Computed values

cleavage of adsorbed SiN(C(CH3)(NCH3))(CH3) into surface-bound N,N'-dimethylacetamidinate and Si* on the (0001) face of cobalt, Me-amd: N,N'-dimethylacetamidinate by r2SCAN+rVV10//rev-vdW-DF2 (remark: the same calculation in rev-vdW-DF2 missed its lab check) → E_TS − E_IS, with the adsorbed reactant as initial state 0.56 eV
the reaction cyclo[C(O)CHCHCHCHCH]* → CHCHCHCHCHCO* on Rh(100) by RPBE//rev-vdW-DF2 → E_TS − E_IS, with the adsorbed reactant as initial state 0.79 eV
reaction Ir(MeCp)(chd)* → Ir(cyclo[CH2CHCHCHCHCH])(MeCp)* + H* on Ir(211) precovered with 5.5 H per nm², 1.82 nm² cell, chd: 1,3-cyclohexadiene by RPBE//rev-vdW-DF2 (remark: an adsorbate's ring lies on the surface, and has nearly left its metal) → E_TS − E_IS, with the adsorbed reactant as initial state 0.60 eV
reaction Al(CH3)(Cp)* → Al(Cp)* + CH3* on Al-terminated D023-ZrAl3(110) by rev-vdW-DF2 (remark: this method missed its lab check) → E_TS − E_IS, with the adsorbed reactant as initial state 0.04 eV
dissociation of Al(N(CH3)2)F2* into Al(N(CH3)2)F* and F* on Al-terminated NiAl(100) by optB88-vdW//rev-vdW-DF2 (remark: the same calculation in rev-vdW-DF2 missed its lab check) → E_TS − E_IS, with the adsorbed reactant as initial state 0.47 eV, transition-state energy referenced to the vapor-phase reactant -2.71 eV
MoCl4(a) → MoCl3(a) + Cl(a) on the Mo(321) surface with a preadsorbed chlorine density of 7.2 atoms/nm², 1.11 nm² cell by rev-vdW-DF2 (remark: this method missed its lab check on clean surfaces' barriers; the layer rearranges into a higher form than its reference, and a lower one may exist; an adsorbed state may be short-lived; it may split as it lands; the saddle has no imaginary mode on a rigid slab; the saddle is mainly another motion than the bond's breaking) → E_TS − E_IS, with the adsorbed reactant as initial state 0.01 eV
the reaction Cu(dmap)2* → Cu(dmap)* + dmap* on Al-terminated θ-CuAl2(001) precovered with 2.7 C2H5 per nm², 1.83 nm² cell, dmap: 1-dimethylamino-2-propoxide by RPBE//rev-vdW-DF2 (remark: the surface itself rearranges; an adsorbed state may be short-lived; the saddle has no imaginary mode on a rigid slab) → E_TS − E_IS, with the adsorbed reactant as initial state 0.04 eV
Hf(NH2)F2(a) → Hf(NH)F2(a) + H(a) on HfN(100)-Hf/N by r2SCAN+rVV10//rev-vdW-DF2 (remark: the same calculation in rev-vdW-DF2 missed its lab check; the barrier may be too low, as DFT didn't follow the whole path) → E_TS − E_IS, with the adsorbed reactant as initial state 0.84 eV
the reaction Ru(CH3C(O)CC(CH3)O)(acac)* → Ru(acac)* + CH3C(O)CC(CH3)O* on Al-terminated RuAl(100), acac: acetylacetonate by r2SCAN+rVV10//rev-vdW-DF2 (remark: the same calculation in rev-vdW-DF2 missed its lab check) → E_TS − E_IS, with the adsorbed reactant as initial state 1.37 eV
reaction Ru(Me-amd)2(CO)2* → Ru(CH3NC(CH3)NCH2)(Me-amd)(CO)2* + H* on Ru(10-15) precovered with 5.9 CO per nm², 1.69 nm² cell, Me-amd: N,N'-dimethylacetamidinate by optB88-vdW//rev-vdW-DF2 (remark: the same calculation in rev-vdW-DF2 missed its lab check on clean surfaces' barriers) → E_TS − E_IS, with the adsorbed reactant as initial state 0.86 eV
reaction Al(CH3CH(CH2)CH3)2* → Al(CH3CH(CH2)CH3)* + CH3CH(CH2)CH3* on Al/Cu-terminated η2-CuAl(001) (axes b < c < a) by optB88-vdW//rev-vdW-DF2 (remark: the same calculation in rev-vdW-DF2 missed its lab check) → E_TS − E_IS, with the adsorbed reactant as initial state 0.24 eV
the reaction N2* → 2 N* on Al-terminated Ni2Al3(10-11) by rev-vdW-DF2 (remark: this method missed its lab check) → E_TS − E_IS, with the adsorbed reactant as initial state 1.11 eV, transition-state energy referenced to the vapor-phase reactant -0.13 eV